Calculated properties

DFT-LDA gives cubic NbFe₄Pd [F-43m] a density of states within about 0.4 eV of the Fermi level of 1.121 states/eV per atom, a spin polarisation near the Fermi level of -13.44 % and a largest spin moment on one atom of 1.696 μB.

BEEF-vdW gives monoclinic CuHgCo₂S₄ [P2/m] a density of states within about 0.4 eV of the Fermi level of 0.421 states/eV per atom.

DFT-LDA gives Sb substituting for Sn (site 1 of 4) in Au3CuSn4 [P-3m1] (1 in 24) a density of states within about 0.4 eV of the Fermi level of 0.363 states/eV per atom.

r2SCAN+rVV10 gives the point defect Nb_Hf (5-fold site) in monoclinic Hf₃S₄Te₂ [C2/m] (substitution level 1/9) a density of states within about 0.4 eV of the Fermi level of 0.259 states/eV per atom.

GGA-PBEsol predicts that the point defect Se_S (site 1 of 2) in triclinic Zr₆B₂CS₃ [P-1] (substitution level 1/9) has a density of states within about 0.4 eV of the Fermi level of 0.337 states/eV per atom.

GGA-PBEsol gives a neutral Y vacancy in Y2VIr3 [R-3m] (24-atom cell) a density of states within about 0.4 eV of the Fermi level of 0.660 states/eV per atom.

GGA-PBEsol gives Zr2Pd4ZnAl [P-3m1] a density of states within about 0.4 eV of the Fermi level of 0.580 states/eV per atom.

rev-vdW-DF2 gives the point defect Ge_Si in tetragonal HfRu₂Si₂ [I4/mmm] (substitution level 1/10) a density of states within about 0.4 eV of the Fermi level of 0.400 states/eV per atom.

r2SCAN+SOC predicts that a neutral Ba interstitial in BaRhPd2Ga4 [R-3m] (32-atom cell) has a density of states within about 0.4 eV of the Fermi level of 0.380 states/eV per atom.

r2SCAN+rVV10+SOC predicts that Cd substituting for Mg in MgAg2Zn [Fm-3m] (1 in 8) has a density of states within about 0.4 eV of the Fermi level of 0.261 states/eV per atom.

r2SCAN+rVV10 gives orthorhombic Fe₅CoPd₄ [Pmmm] a density of states within about 0.4 eV of the Fermi level of 0.724 states/eV per atom, a spin polarisation near the Fermi level of -65.87 % and a largest spin moment on one atom of 3.318 μB.

vdW-DF3-opt2 gives orthorhombic Ti₁₇Sn [Cmme] (well-separated dopants) a density of states within about 0.4 eV of the Fermi level of 1.187 states/eV per atom.

GGA-PBEsol predicts that monoclinic PdRhRu₁₂ [P2/m] has a density of states within about 0.4 eV of the Fermi level of 1.074 states/eV per atom, a shear modulus (Hill average) of 192.8 GPa, a Young's modulus (Hill average) of 483.1 GPa, a highest zone-centre vibration of the computed cell of 252.2 cm⁻¹, an energy of mixing from PdRu6 and RhRu6 in the R-3m structure of 7.543 meV/atom and a Poisson's ratio (Hill average) of 0.253.

HISS gives Fe5Pt4Ni [Pmmm] a density of states within about 0.4 eV of the Fermi level of 0.361 states/eV per atom, a spin polarisation near the Fermi level of -44.69 % and a largest spin moment on one atom of 3.434 μB.

GGA-PBEsol gives monoclinic SrCaYO₃ [C2/m] a density of states within about 0.4 eV of the Fermi level of 0.200 states/eV per atom and an energy of mixing from Ca2YO3 and Sr2YO3 in the P-3m1 structure of 22.76 meV/atom.

DFT-LDA predicts that the point defect Mn_Cr in monoclinic Sc₂CrC₂ [C2/m] (substitution level 1/6) has a density of states within about 0.4 eV of the Fermi level of 0.620 states/eV per atom.